Simulation summary

Crystal; System; Theory; Remark; Electron affinity E_ea of the termination with the higher vacuum energy, using the bulk conduction band edge [eV]; Electron affinity χ of the lower-E_vac face, referenced to the bulk conduction band minimum [eV]
slab model of the antipolar orthorhombic Pbca Hf0.5Zr0.5O2 (211) surface (free-standing, 5 cation layers); indexing basis (a, b, c) = (10.0, 5.2, 5.1) Å, interleaved Hf and Zr planes, ε_∥ = -3% (biaxial), both faces bare; one-shot HSE06 on r²SCAN+rVV10 orbitals and geometries; "not checked against measurements; the k-mesh can miss a band edge"; 2.73; 2.07